First-principles data

With GFN1-xTB (tight binding), we obtain for GeSi2N4 [P21/m] (+1% biaxial strain in the (001) plane) a hole eff. mass (directional harmonic avg.) of 2.084 mₑ, an E_strained − E_unstrained of 2.192 meV atom⁻¹ and an average in-plane stress (tensile positive) of 2.977 GPa.